Crystal & Space group & Functional & Remark & Formation energy from the elements [eV atom⁻¹] & experiment \\
\hline
Ba3Cu2O5 & Immm & WC & doubtful: it includes the strain energy of another functional's geometry & -1.98 & - \\
Zr4VIrGa2 & I4/mmm & GGA-PBEsol & - & -0.47 & - \\
TiMn7In & Imm2 & vdW-DF-cx & doubtful: it includes the strain energy of another functional's geometry & 0.08 & - \\
Li2SiGe3As6 & P1 & r2SCAN meta-GGA & - & -0.22 & - \\
ZrTi3MoC4 & Cm & r2SCAN meta-GGA & - & -0.81 & - \\
Co6Al5Ge & Cmmm & BEEF-vdW & doubtful: it includes the strain energy of another functional's geometry & -0.51 & - \\
Zn4SiGeO8 & I-4 & SevenNet-0 (machine-learned potential) & - & -1.82 & - \\
Pd3B & P6322 & DFT-LDA & doubtful: it includes the strain energy of another functional's geometry & -0.23 & - \\
In5Sn6 & C2/m & DFT-LDA & doubtful: it includes the strain energy of another functional's geometry & 0.08 & - \\
CaBi2O4 & Fdd2 & GGA-PBEsol & - & -1.69 & - \\
Ba2Sr2SeTe3 & Cmmm & PBEsol+D3(BJ) & - & -1.81 & - \\
CoNiCu2 & C2/m & GGA-PBEsol & - & 0.13 & - \\
K3Na3Bi2 & P3m1 & PET-OMat-S (machine-learned potential) & - & -0.37 & - \\
β-SrHN & - & DFT-LDA & doubtful: it includes the strain energy of another functional's geometry & -1.15 & - \\
SnSeTe & C2/m & HSE06 hybrid DFT & doubtful: it includes the strain energy of another functional's geometry & -0.18 & - \\
Mg3RhAg2 & P-3m1 & BLYP & doubtful: it includes the strain energy of another functional's geometry & -0.39 & - \\
Rh2CoSb & I4/mmm & SCAN+rVV10 & doubtful: it includes the strain energy of another functional's geometry & -0.28 & - \\
LaBiO2Te & P21/m & GGA-PBEsol & - & -1.98 & - \\
potassium hexafluoroarsenate (KAsF6) & C2/m & HSE06 hybrid DFT & - & -2.54 & - \\
Mg2CdZn2Te5 & I-4m2 & GGA-PBEsol & - & -0.55 & - \\
USSe & Pnma & MACE-MPA-0 (machine-learned potential) & - & -1.30 & - \\
Cs2PbF6 & P-3m1 & GAM & doubtful: it includes the strain energy of another functional's geometry & -2.50 & - \\
Ca2ScAgTe4 & P2/m & WC & doubtful: it includes the strain energy of another functional's geometry & -1.13 & - \\
ZrIrAs & P-62m & r2SCAN meta-GGA & doubtful: it includes the strain energy of another functional's geometry & -0.93 & - \\
MgSn7O8 & Amm2 & DFT-LDA & doubtful: it includes the strain energy of another functional's geometry & -1.63 & - \\
Na4BaAs2 & R-3m & GGA-PBEsol & - & -0.59 & - \\
CuGaGe & F-43m & r2SCAN meta-GGA & - & 0.03 & - \\
Nb6AlSn & Pm-3 & LAK & - & -0.22 & - \\
chalcopyrite ZnSnAs2 & I-42d & PBEsol+D3 & - & -0.16 & formation enthalpy -58.6 kJ/mol \\
TiTaCN & R3m & r2SCAN meta-GGA & - & -1.27 & - \\
Ca2Y4HfTiP8 & C2/m & r2SCAN meta-GGA & - & -1.53 & - \\
RuPt2O6 & P-31m & rVV10 & - & -0.69 & - \\